Simulation summary

Within CCSD(T)//ωB97X-D3(BJ), the gas-phase dissociation SiPh(OMe) → SiPh + OCH3 (remark: not checked against measurements) is found to have a bond dissociation energy at 0 K of 4.73 eV.

Within PBE0-D3(BJ)//ωB97X-D3(BJ), the gas-phase dissociation InMe2(dmp) → InMe(dmp) + CH3 (dmp: 3-dimethylaminopropyl) (remark: not checked against measurements) is found to have a bond dissociation energy at 0 K of 2.71 eV.

Within B2GP-PLYP-D3(BJ)//ωB97X-D3(BJ), the gas-phase dissociation BH(OEt) → B(OEt) + H (remark: not checked against measurements) is found to have a bond dissociation energy at 0 K of 2.40 eV.

Within CCSD(T)//ωB97X-D3(BJ), the gas-phase dissociation Y(OMe)2 → Y(OMe) + OCH3 (remark: not checked against measurements) is found to have a bond dissociation energy at 0 K of 4.35 eV.

SiH(NH2)2 → SiH(NH2) + NH2 (gas phase) was studied in B2GP-PLYP-D3(BJ)//ωB97X-D3(BJ) (remark: not checked against measurements), where its bond dissociation energy at 0 K equals 2.80 eV.

Within r²SCAN-D4//ωB97X-D3(BJ), the unimolecular decomposition of WHCl4(g) to WCl4(g) and H(g) (remark: not checked against measurements) is found to have a bond dissociation energy at 0 K of 1.93 eV.

the unimolecular decomposition of SiHCl(g) to SiCl(g) and H(g) was studied in r²SCAN-D4//ωB97X-D3(BJ) (remark: not checked against measurements), where its bond dissociation energy at 0 K equals 2.96 eV.

Within r²SCAN-D4//ωB97X-D3(BJ), the gas-phase dissociation Me2S2 → SMe + SMe (parent molecule: dimethyl disulfide) (remark: not checked against measurements) is found to have a bond dissociation energy at 0 K of 2.63 eV.

the unimolecular decomposition of TiCl2I(g) to TiClI(g) and Cl(g) was studied in B2GP-PLYP-D3(BJ)//ωB97X-D3(BJ) (remark: not checked against measurements), where its bond dissociation energy at 0 K equals 4.44 eV.

the gas-phase dissociation ZrCl3(NEt2) → ZrCl3 + NEt2 was studied in r²SCAN-D4//ωB97X-D3(BJ) (remark: not checked against measurements), where its bond dissociation energy at 0 K equals 3.70 eV.

the gas-phase dissociation GaCl2(NHtBu) → GaCl(NHtBu) + Cl was studied in ωB97M-V//ωB97X-D3(BJ) (remark: not checked against measurements), where its bond dissociation energy at 0 K equals 4.35 eV.

Within CCSD(T)//ωB97X-D3(BJ), the unimolecular decomposition of CHF2Cl(g) to CHF2(g) and Cl(g) (remark: not checked against measurements) is found to have a bond dissociation energy at 0 K of 3.64 eV.